First-principles data

Q: What does PBEsol give for Sc8AsPS4 (Amm2)?
A: The density of electronic states g(E) within roughly 0.4 eV on either side of the Fermi level is 0.584 states/eV per atom.

Q: What does r²SCAN+SOC give for the Pb_Ga defect in GaZr2Sb3 (P-4m2) (1 in 4)?
A: The density of electronic states g(E) within roughly 0.4 eV on either side of the Fermi level is 0.348 states/eV per atom.

Q: What does HSE12s give for the neutral Ti_Zr defect (site 3 of 3) in TiZr5N6 (C2/m) (36-atom cell)?
A: The density of electronic states g(E) within roughly 0.4 eV on either side of the Fermi level is 0.337 states/eV per atom.

Task: estimate the r2SCAN result for Bi2Au6In3Sb (Cm) (remark: doubtful).
Answer: density of electronic states g(E) within roughly 0.4 eV on either side of the Fermi level 0.350 states/eV per atom

Q: What does rSCAN give for TiRuSi (Pnma) (remark: doubtful: the average over energy may be far from the value at the Fermi level itself, and can even change the other way)?
A: The density of electronic states g(E) within roughly 0.4 eV on either side of the Fermi level is 0.458 states/eV per atom.

Q: What does LDA give for a neutral La vacancy in LaZnSi (P63/mmc) (24-atom cell)?
A: The density of electronic states g(E) within roughly 0.4 eV on either side of the Fermi level is 0.538 states/eV per atom.

Task: estimate the r2SCAN result for the Bi_Ge defect in L12 Ni3Ge (1 in 8).
Answer: density of electronic states g(E) within roughly 0.4 eV on either side of the Fermi level 0.619 states/eV per atom

Task: estimate the r²SCAN+D3(BJ) result for a neutral In vacancy (next to 2 As and 2 N) in In2Al2NAs3 (Amm2) (32-atom cell).
Answer: density of electronic states g(E) within roughly 0.4 eV on either side of the Fermi level 0.320 states/eV per atom

Q: What does r2SCAN give for the Pb_Sn defect in SnZnIrSr (R3m) (1 in 8)?
A: The density of electronic states g(E) within roughly 0.4 eV on either side of the Fermi level is 0.416 states/eV per atom.

Q: What does GFN1-xTB (tight binding) give for Ge4Si11C (Cm)?
A: The density of electronic states g(E) within roughly 0.4 eV on either side of the Fermi level is 0.109 states/eV per atom.

Q: What does PBEsol give for the neutral Hf_Rh defect in RhTi3Hf2 (R-3m) (24-atom cell)?
A: The density of electronic states g(E) within roughly 0.4 eV on either side of the Fermi level is 1.223 states/eV per atom.

Q: What does BLYP give for AlCr2VB4 (Pmmm)?
A: The density of electronic states g(E) within roughly 0.4 eV on either side of the Fermi level is 0.411 states/eV per atom.